Simulation summary

With DFT (r2SCAN), we obtain for tetragonal RhNiCu3Al5 (P4mm) a formation energy of -0.50 eV per atom. With vdW-DF2, we obtain for monoclinic Mn3Co2Pt3Ni4 (P2/m) (remark: doubtful: it includes the strain energy of another functional's geometry) a formation energy of 0.02 eV per atom.